First-principles data

ωB97M-V//ωB97X-D3(BJ) gives gaseous TiF3 (name: titanium trifluoride) (remark: not checked against measurements) an AIE of 9.47 eV, an E(neutral) − E(anion) with both at the neutral equilibrium geometry of 0.94 eV, an AEA of 1.07 eV and a negative-ion vertical detachment energy of 1.26 eV.
RPBE ΔSCF on r2SCAN+rVV10 geometries predicts that a C atom (bonded to 3 H and N; C-N 1.46 Å; one of 4 alike) of intact adsorbed ZrCp(NMe2)3 on Ru(0001), with a quarter layer of O in hcp hollows (2×2) (coverage 0.99 per nm²) (remark: not checked against measurements) has a C 1s core-electron binding energy shift ΔCEBE relative to C with 3 H and N as bonded neighbours in ZrCp(NMe2)3 vapour, after adding the work function of the surface without the adsorbate of -0.43 eV.
LAK on r2SCAN geometries gives a Zn atom (bonded to 4 O; to 5 O without the defect; 2.58 Å from the defect) at interstitial H (charge -1; as a hydroxyl; nearest metals Zn at 2.6 Å, Ga at 2.7 Å, In at 2.7 Å, Zn at 2.8 Å and Ga at 2.8 Å) in non-crystalline InGaZnO4 (remark: such values missed their lab check; a learned potential made the glass; metals trap two of the electrons, and in HSE06 such forms are almost never as stable as charge +1) a C_Q(⁶⁷Zn) of 23.3 MHz.
detailed balance with unit sticking on rev-vdW-DF2 predicts that O2 adsorbed on Ni/Si-terminated NiSi(010) (axes b < a < c) (remark: this method missed its lab check on binding energies; some starts fell apart, so it may be short-lived) has a log10 k_des (s⁻¹) at 200 °C of -18.0, a log10 k_des (s⁻¹) at 300 °C of -12.0 and a log10 k_des (s⁻¹) at 400 °C of -7.8.
r2SCAN+rVV10//rev-vdW-DF2 predicts that SiH2F2(a) → SiHF2(a) + H(a) on the Si-terminated (111) face of TiSi2, Strukturbericht C54 (remark: the same calculation in rev-vdW-DF2 missed its lab check; the path may rise further; only an estimate, as no saddle converged) has a barrier height from the adsorbed reactant to the transition state of 0.04 eV and a TS energy vs. gas-phase reactant of -0.41 eV.
HSE06 predicts that the Ga_Sn-H_i associate in rutile SnO2 (space group No. 136) (lowest-energy configuration for each charge state) (remark: not checked against measurements) has a lowest eigenvalue of the elastic dipole tensor in charge state 0 (positive for lattice expansion) of -8.9 eV, a median of the three elastic dipole tensor eigenvalues for the defect with charge 0 (positive when the crystal tends to expand) of -6.3 eV and a P_1 in the 0 charge state (elastic dipole principal values ordered P_1 ≥ P_2 ≥ P_3, positive for dilatation of the crystal) of 4.9 eV.
CCSD(T)//ωB97X-D3(BJ) gives the gas-phase silylation reaction AlH(CH3)2 + SiH4 → AlH(SiH3)(CH3) + CH4 (remark: not checked against measurements) an activation enthalpy ΔH‡ at 298 K for the singlet pathway from isolated reactants of 136.4 kJ mol⁻¹.
rev-vdW-DF2 predicts that SiHOCH(CH2N(CH3)2)(CH3) on Si-terminated NiSi2(111) (remark: this method missed its lab check) has a ΔE_form against gas-phase CH4, NH3, H2O, SiH4 and H2 of 2.90 eV.
ωB97M-V//ωB97X-D3(BJ) gives the gas-phase dissociative ionization e⁻ + CH2CHO → C2H3⁺ + O + 2 e⁻ (parent molecule: vinoxy radical) (remark: not checked against measurements) a thermodynamic threshold energy at 0 K of 13.97 eV.
r2SCAN-D4//ωB97X-D3(BJ) predicts that the gas-phase ion-pair formation e⁻ + TiCl(NH2) → Ti(NH2)⁺ + Cl⁻ + e⁻ (remark: not checked against measurements) has a thermodynamic threshold energy at 0 K of 7.92 eV.
HSE06 (partly with r2SCAN force constants) + T-matrix and Boltzmann transport predicts that the point defect C_Al in corundum (Al2O3) (orientationally averaged, 1×10²⁰ cm⁻³ defects in the +1 charge state, C displaced from the lattice site on relaxation, without phonon–carrier scattering) (remark: the same calculation in r2SCAN missed its lab check on dopants that give free carriers) has a κ_lat at 300 K with the defects modeled as pure mass disorder of 36.5 W/m-K.
HSE06 gives N on O's site in amorphous In-Ga-Zn oxide (In:Ga:Zn = 10:1:1) (at an O site originally bonded to Ga at 1.83 Å, Zn at 1.94 Å, In at 2.13 Å) (remark: a learned potential made the glass; not checked against measurements, and a related check on crystals missed; a single hole may be bound too weakly; one site in one model; may include the glass's own relaxation) an effective correlation energy U_eff of 0.57 eV.